Simulation summary

[PBEsol on r2SCAN+rVV10 geometries] KNbO3 with the perovskite structure, (001) film, +2% biaxial epitaxial strain, Amm2, apc ≤ bpc (remark: not checked against measurements): average potassium Born charge along a = 1.19 e, average Z*bb(K) = 1.19 e, average Born effective charge of K along the c axis = 1.15 e, average niobium Born charge along a = 6.91 e, average Z*bb(Nb) = 6.91 e, average Born effective charge of Nb along the c axis = 8.67 e
[r2SCAN] In-Ga-Zn oxide (amorphous, 2:1:1 metal atomic ratio), In atom (bonded to 6 O and 1 H; to 6 O without the defect; 2.44 Å from the defect) at interstitial H (charge -1; as H on metal; nearest metals Zn at 1.6 Å, In at 2.0 Å, In at 2.4 Å, Zn at 2.8 Å and Ga at 3.7 Å) (remark: not checked against measurements; a learned potential made the glass; usually not the lowest form at this charge; includes a lasting rearrangement of the glass; without the cell's charged background, about 0.2 eV higher per unit of positive charge; with the core hole its sign may differ): In 1s XPS binding energy shift (initial-state approximation) referenced to the mean of all In sites in the defect-free film = -0.09 eV, change in the atom's initial-state In 1s binding energy on introducing the defect = 0.21 eV
[rev-vdW-DF2//r2SCAN+rVV10] native-oxide model for ruthenium consisting of a disordered RuO2 layer on Ru(0001) with 3.8 OH per square nanometre, reaction SiMe2(NMe2)2 → SiMe2(NMe2)* + NMe2* (SiMe2(NMe2)2 = bis(dimethylamino)dimethylsilane), 1.57 nm² periodic slab model (remark: r2SCAN+rVV10 missed its lab check on barriers; its electronic state is in doubt; one patch of a glass that a learned potential made): ΔE‡ relative to the separated reactants = -0.11 eV
[r2SCAN+rVV10] Si(111), with one H on each top Si atom, etch step (*Si)SiH2Cl → *SiCl + SiH2(g) (SiH2 leaving), 1.15 nm² cell (remark: this method missed its lab check on desorption): reaction energy to separated products = 2.96 eV